Simulation summary

formula  space group  case  functional  remark  result
HfZrAg intermetallic  I4mm  -  GGA-PBEsol  without LO-TO splitting  highest-frequency Γ mode without LO–TO splitting 187 cm^-1
barium praseodymium ruthenium oxide (Ba<sub>2</sub>PrRuO<sub>6</sub>)  P4/mmm  -  PBEsol+SOC  -  magnetization M 0.25 μ_B/atom
MgCu<sub>2</sub>SiS<sub>2</sub>TeSe  Cm  Cm configuration, 50% heteroatomic pairs  r²SCAN  -  calculated band gap 0.00 eV
Dy<sub>2</sub>O<sub>2</sub>Se  P-3m1  -  HSEsol  -  volume per atom 16.9 Å³ per atom
Ga<sub>2</sub>B<sub>4</sub>N<sub>3</sub>P<sub>3</sub>  P3m1  -  r²SCAN  -  volume per atom 11.2 Å³ per atom
MgLa2O4  Cmce  -  r²SCAN  -  formation energy from the elements -3.52 eV atom⁻¹
strontium chromium tantalum oxide (Sr<sub>2</sub>CrTaO<sub>6</sub>)  P4/mbm  -  HSE  not the ground state  E<sub>onset</sub> (α = 10 μm⁻¹) 4.831 eV; power reflection coefficient at 589 nm 12.74 %; optical constant n at 589 nm 2.110; extinction coefficient k at 589 nm 0.000; optical constant n at 193 nm 2.642; extinction coefficient k at 193 nm 0.655
La<sub>2</sub>OS<sub>2</sub>  P4/nmm  -  HSE06+D3(BJ)  doubtful: the cell is unstable against strain in DFT  second-order elastic constant C<sub>11</sub> 144.7 GPa; second-order elastic constant C<sub>12</sub> 50.93 GPa; second-order elastic constant C<sub>13</sub> 45.35 GPa; second-order elastic constant C<sub>33</sub> 104.4 GPa; second-order elastic constant C<sub>44</sub> -23.07 GPa
ordered CdW<sub>0.5</sub>Mo<sub>0.5</sub>N<sub>2</sub>  P-6m2  fixed Zn<sub>2</sub>WMoN<sub>4</sub> cell  AM05  doubtful: the gap is so narrow that the bands may be crossed or inverted  calculated smallest valence-to-conduction band gap at the same k-point 1.385 eV
cadmium mercury sulfide (Cd<sub>2</sub>HgS<sub>3</sub>)  Cc  -  r²SCAN  -  volume per atom 25.7 Å³ per atom
Cd<sub>5</sub>ZnSe<sub>4</sub>Te<sub>2</sub>  P3m1  -  PET-OMat-S+D3(BJ) (machine-learned potential)  -  second-order elastic constant C<sub>44</sub> 12.13 GPa; Poisson's ratio ν<sub>H</sub> in the Hill approximation 0.364; polycrystalline longitudinal elastic wave velocity v<sub>l</sub> 3.401 km/s; transverse acoustic velocity v<sub>T</sub> in polycrystalline form 1.573 km/s; Debye temperature from elastic constants 170.5 K
Nb2SbO7F  Cmmm  -  GGA-PBEsol  -  electron band mass 0.32 m_e